First-principles data

C24H24Cl2N8O4Pt (P-1) was studied in r2SCAN+rVV10, where its volume per atom equals 10.2 Å^3/atom. Within DFT (r2SCAN), SnSi23 (Pm-3n) is found to have a volume per atom of 22.1 Å^3/atom.